First-principles data

## Fe4CoSiB2 (space group I4/mcm, No. 140), double counting: fixed, bands: r2scan, kelvin: 600
r²SCAN+DMFT at 600 K with a fixed double counting results
DMFT magnetic-ion character of the band-edge states (lesser of the two edge values, 0 if there is no gap or a broad band defines it): 0.00 %

## NbVN2 (space group P6_3/mmc, No. 194), j: 0.32, double counting: fixed, bands: pbesol, kelvin: 600
PBEsol+DMFT at 600 K with J = 0.32 eV and a fixed double counting results
DMFT magnetic-ion character of the band-edge states (lesser of the two edge values, 0 if there is no gap or a broad band defines it): 0.00 %